Simulation summary

1. MgSb2F12 (space group P-1), electrons: r2SCAN+SOC thermopower S with 1e+18 carriers/cm³ at 300 K -463 μV/K, thermopower S with 1e+19 carriers/cm³ at 300 K -269 μV/K, thermopower S with 1e+20 carriers/cm³ at 300 K -103 μV/K, thermopower S with 1e+21 carriers/cm³ at 300 K -24 μV/K